r2SCAN+D3(BJ) run on ReTa2S5Se (Cm), neutral sulfur-on-selenium antisite (S_Se), 36-atom cell, chemical potentials of the pure elements finished: E_form = -0.52 eV
HISS run on SnMgAt4, two-dimensional crystal finished: EA = 3.39 eV
DFT (r2SCAN) run on GaNb3C (Cmcm), neutral niobium monovacancy (V_Nb) (15-fold site), cell size N_atoms = 30 finished: DOS within ~0.4 eV of EF = 0.474 states/eV per atom
hybrid DFT (HSE06) run on ScTlGeBr6 (P312), (11-20) surface, 3.5 Å film finished: valence band maximum below the vacuum level = 7.14 eV